First-principles data

Compound; System; Theory; Remark; Mole fraction in the saturated vapor at a total pressure of 1 Torr
gaseous Hf2(thd)2(OiPr)6 in the saturated vapor over solid Hf2(thd)2(OiPr)6; molecular crystal, s.g. P1̄, 1 formula unit per primitive cell, crystallographic disorder resolved into an ordered model; rev-vdW-DF2; "this method missed its lab check on differences between like compounds; melting and decomposition are ignored; this method overstates metal-organics' vapor pressures, on average over tenfold; a very soft mode may overstate the entropy and pressure; this functional's sublimation energies depend on the pseudopotentials"; 0.39
gaseous Ti2(OiPr)6Cl2 in the saturated vapor over solid Ti2(OiPr)6Cl2; crystalline molecular solid of P43212 symmetry, 4 formula units per primitive unit cell; r2SCAN-D4//rev-vdW-DF2; "the same calculation in rev-vdW-DF2 missed its lab check on differences between like compounds; melting and decomposition are ignored; this method overstates metal-organics' vapor pressures, on average over tenfold; a very soft mode may overstate the entropy and pressure"; 0.00015
gaseous Ag4(C10H17N2)4 in the saturated vapor over solid Ag4(C10H17N2)4 (C10H17N2 has SMILES CC1(C)CC2CC(C)(C)[N-]C2=N1); molecular crystal, space group Fddd, 2 formula units per primitive cell, an ordered model of a disordered crystal; rev-vdW-DF2; "this method missed its lab check on differences between like compounds; melting and decomposition are ignored; this method overstates metal-organics' vapor pressures, on average over tenfold; this functional's sublimation energies depend on the pseudopotentials"; 1